{"formula": "Ga2SiO5", "sg": "Cmcm", "xc": "DFT (PBEsol)", "frequency of the lowest Γ-point optical mode (negative values denote imaginary frequencies) [cm^-1]": 60.83}
{"formula": "ZnAg2Sc", "sg": "Fm-3m", "xc": "PET-OMAD-S (machine-learned potential)", "frequency of the lowest Γ-point optical mode (negative values denote imaginary frequencies) [cm^-1]": 98.70}
{"formula": "Al5AsSb4", "sg": "R3m", "case": "+2.25% shear strain between [0001] and [11-20]", "xc": "DFT (PBEsol)", "frequency of the lowest Γ-point optical mode (negative values denote imaginary frequencies) [cm^-1]": 36.63}
{"formula": "MgWO4", "sg": "Cmcm", "xc": "DFT (PBEsol)", "frequency of the lowest Γ-point optical mode (negative values denote imaginary frequencies) [cm^-1]": 85.83, "orientation-averaged phonon thermal conductivity at room temperature [W m⁻¹ K⁻¹]": 6.257, "orientation-averaged phonon thermal conductivity at room temperature for isotopically pure material [W m⁻¹ K⁻¹]": 6.311}
{"formula": "ZnAg2", "sg": "I4/mmm", "case": "+2.4% biaxial strain in the (100) plane, other dimensions held", "xc": "DFT (r2SCAN)", "frequency of the lowest Γ-point optical mode (negative values denote imaginary frequencies) [cm^-1]": 74.49}
{"formula": "Si4CGe3", "sg": "P-4m2", "xc": "DFT (PBEsol)", "frequency of the lowest Γ-point optical mode (negative values denote imaginary frequencies) [cm^-1]": 75.81, "orientation-averaged phonon thermal conductivity at room temperature [W m⁻¹ K⁻¹]": 22.00, "κ_lat ⊥ c at room temperature [W m⁻¹ K⁻¹]": 23.57, "phonon thermal conductivity along the c-axis at room temperature [W m⁻¹ K⁻¹]": 18.86, "orientation-averaged phonon thermal conductivity at room temperature for isotopically pure material [W m⁻¹ K⁻¹]": 24.07}
{"formula": "RbHS (rubidium hydrogen sulfide)", "sg": "Cmcm", "xc": "AM05", "frequency of the lowest Γ-point optical mode (negative values denote imaginary frequencies) [cm^-1]": 40.71, "⟨ε∞⟩": 2.805, "polarization-averaged long-wavelength refractive index": 1.675}
{"formula": "MnGe2I6", "sg": "C2/m", "case": "on the lattice of MgGe2I6", "xc": "rVV10", "frequency of the lowest Γ-point optical mode (negative values denote imaginary frequencies) [cm^-1]": 34.86}
{"formula": "VTa2Si2", "sg": "P4/mbm", "xc": "DFT (PBEsol)", "frequency of the lowest Γ-point optical mode (negative values denote imaginary frequencies) [cm^-1]": 81.03, "phonon-limited in-plane resistivity ρab at room temperature [μΩ cm]": 43.17, "phonon contribution to the c-axis resistivity at room temperature [μΩ cm]": 89.18, "total EPC strength λ": 0.538, "electron mean free path at room temperature [nm]": 3.036}
{"formula": "MoNb2AlC2", "sg": "P3m1", "xc": "DFT (PBEsol)", "frequency of the lowest Γ-point optical mode (negative values denote imaginary frequencies) [cm^-1]": 62.04}
{"formula": "GaInFeMn", "sg": "Pmmm", "case": "-3% biaxial strain in the (010) plane, other dimensions held", "xc": "DFT (r2SCAN)", "frequency of the lowest Γ-point optical mode (negative values denote imaginary frequencies) [cm^-1]": 119.6}
{"formula": "GaRhSr", "sg": "P4/nmm", "case": "+0.75% biaxial strain in the (001) plane", "xc": "MACE-MPA-0 (machine-learned potential)", "frequency of the lowest Γ-point optical mode (negative values denote imaginary frequencies) [cm^-1]": 85.71}
{"formula": "MnFe3B2", "sg": "Fmm2", "xc": "SevenNet-l3i5 (machine-learned potential)", "frequency of the lowest Γ-point optical mode (negative values denote imaginary frequencies) [cm^-1]": -120.8}
{"formula": "Ca5Se4Te", "sg": "I4/m", "xc": "WC", "frequency of the lowest Γ-point optical mode (negative values denote imaginary frequencies) [cm^-1]": 70.05}
{"formula": "AlCu2", "sg": "I4/mmm", "xc": "hybrid DFT (HSE06)", "frequency of the lowest Γ-point optical mode (negative values denote imaginary frequencies) [cm^-1]": 185.8}
{"formula": "CdSb2", "sg": "I4122", "case": "-0.75% biaxial strain in the (110) plane", "xc": "DFT (PBEsol)", "frequency of the lowest Γ-point optical mode (negative values denote imaginary frequencies) [cm^-1]": 31.50}